{"compound": "SrRhBi2", "space_group": "Cmcm", "method": "r2SCAN+rVV10, with independent particles", "film extinction coefficient at 193 nm": 2.04, "real part of the film's complex refractive index at 193 nm": 1.27, "thickness for OD 3 at 193 nm [nm]": 54}
{"compound": "SrZn2O3", "space_group": "Immm", "method": "Boltzmann equation in r2SCAN", "proportion of κL due to wave-like phonon tunnelling at 300 K (Boltzmann equation, r2SCAN) [%]": 9.76, "highest-to-lowest directional ratio of lattice thermal conductivity κl at 300 K obtained by solving the BTE with r2SCAN force constants": 1.21, "smallest eigenvalue of the κL tensor at 300 K (r2SCAN-BTE) [W/(m·K)]": 4.10, "average relative linewidth ⟨Γ/ω⟩ at 300 K from the r2SCAN phonon Boltzmann equation [%]": 5.02, "average lattice thermal conductivity at 300 K (r2SCAN) [W/(m·K)]": 4.53}
{"compound": "Zn2AuAlS4", "space_group": "I-42m", "method": "HSE06", "net magnetic moment μ [Bohr magnetons per atom]": 0.00}
{"compound": "CsAg5Te4", "space_group": "P2/c", "method": "Boltzmann equation in the hybrid HSE06", "mean ratio of phonon linewidth to phonon frequency at 300 K from the Boltzmann equation with HSE06 force constants [%]": 13.82}
{"compound": "rutile CrO2", "space_group": "P42/mnm", "method": "r2SCAN+U", "net magnetic moment μ [Bohr magnetons per atom]": 0.67, "lab value": "saturation moment per atom 0.69 μB (low-temperature saturation value)"}
{"compound": "Ta3W4", "space_group": "I4/mmm", "method": "r²SCAN", "cell volume per atom [A^3/atom]": 16.7}
{"compound": "inverse perovskite Ba3SiO", "method": "r²SCAN", "fully quasi-harmonic mean linear thermal expansivity at T = 300 K computed with r2SCAN [ppm/°C]": 15.0, "degree of cancellation of the positive thermal expansivity contribution by negative-γ phonon modes at T = 300 K (r2SCAN meta-GGA) [%]": 0.00}
{"compound": "chiolite-type Na5Cr3F14", "method": "r2SCAN+U", "remark": "the magnetic order is undecided", "net magnetic moment μ [Bohr magnetons per atom]": 0.00, "lab value": "Na5Cr3F14 (chiolite): saturation moment per atom 0.135 μB (4.2 K)"}
{"compound": "Cu2HgIn2S5", "space_group": "Cm", "method": "r²SCAN", "volumetric mass density [g/cm³]": 5.39, "energy above the lowest-energy combination of other phases [meV atom⁻¹]": 13, "cohesive energy Ec [eV atom⁻¹]": 3.33}
{"compound": "Fe2WO6", "space_group": "Pbcn", "method": "r2SCAN+U", "bulk modulus B [GPa]": 174}
{"compound": "Sc2TiN3", "space_group": "I4/mmm", "method": "r²SCAN", "spread of the SC gap Δ(k) over the FS (r2SCAN, incl. any SOC correction) [%]": 319, "r2SCAN London penetration depth λL in the clean limit, including any SOC correction [nm]": 47, "r2SCAN superconducting coherence length in the clean limit, including any spin-orbit correction [nm]": 506, "λep⟨(ħω)²⟩ in r²SCAN, including any correction for spin–orbit coupling [meV²]": 841, "r2SCAN logarithmically averaged phonon energy ħω_log, with the spin-orbit coupling correction if any [meV]": 34.7}
{"compound": "pyroxene CaMnGe2O6", "method": "r2SCAN+U", "ΔHf [eV atom⁻¹]": -2.33}
{"compound": "Sm6NpO12", "space_group": "R-3", "method": "r²SCAN", "elastic shear modulus [GPa]": 61, "modulus of elasticity in tension [GPa]": 160}
{"compound": "NaScGe2O6 pyroxene", "method": "Boltzmann equation in the hybrid HSE06", "relative coherence contribution to the lattice thermal conductivity at 300 K (BTE, HSE06) [%]": 19.00, "lattice thermal conductivity anisotropy ratio κ_max/κ_min at 300 K (BTE, HSE06)": 1.72, "lowest directional lattice thermal conductivity at 300 K from the Boltzmann transport equation with HSE06 [W/(m·K)]": 2.45, "mean ratio of phonon linewidth to phonon frequency at 300 K from the Boltzmann equation with HSE06 force constants [%]": 3.40, "HSE06 lattice thermal conductivity κ_lat at 300 K, averaged over x, y and z [W/(m·K)]": 3.15}
{"compound": "SrAg2MnV2O8", "space_group": "C2/c", "method": "r2SCAN+U", "ΔHf [eV atom⁻¹]": -2.12}
{"compound": "BiTaO4 (bismuth tantalate)", "space_group": "P-1", "method": "r²SCAN", "high-frequency dielectric constant ε∞ (r2SCAN)": 5.57}